Calculated properties

elementary step Ni(CO)3* + * → Ni(CO)2* + CO* on Ni(111); r2SCAN+rVV10//rev-vdW-DF2 (remark: the same calculation in rev-vdW-DF2 missed its lab check; no saddle was found on the path; the top lies below the separated reactants or products); Ea along the proposed path (from the adsorbed reactant): 0.00 eV
diamond (C), substitutional gold, charge 0, spin 3/2, about Td symmetry, nucleus: C with 4 C at 1.49 to 1.56 Å, 2.59 Å from the atom with the most spin, mean of 12 alike; r2SCAN on HSE06 geometries (remark: in a test radical the isotropic part was over 25% off the all-electron value); ¹³C Fermi contact term a: -3.99 MHz; ¹³C anisotropic hyperfine parameter b (A∥ = a + 2b): 0.53 MHz